First-principles data

[r²SCAN+U] Mg3VO4 (space group Pm-3m), (100) surface: surface energy = 1.16 J/m²
[r²SCAN+rVV10] KSrBi (space group Pnma), (100) surface: surface energy = 0.42 J/m²
[r2SCAN meta-GGA] B5 Y2 (space group P21/c, no. 14), (011) surface plane: surface energy = 1.96 J/m²
[r2SCAN meta-GGA] Mg3GeN (space group Pm-3m), (310) surface: surface energy = 1.01 J/m²
[r2SCAN meta-GGA] Y6Al2CH (space group Fm-3m, no. 225), (111) surface plane: surface energy = 0.96 J/m²
[r²SCAN+rVV10] Ga1 I3 In1 Tl1 (space group P21/m, no. 11), (10-2) surface plane: surface energy = 0.26 J/m²
[r2SCAN meta-GGA] disilver tungstate (space group Pnnm, no. 58), (012) surface plane: surface energy = 0.44 J/m²
[r2SCAN meta-GGA] B1 Mn2 Re1 (space group Cmcm, no. 63), (001) surface plane: surface energy = 2.42 J/m²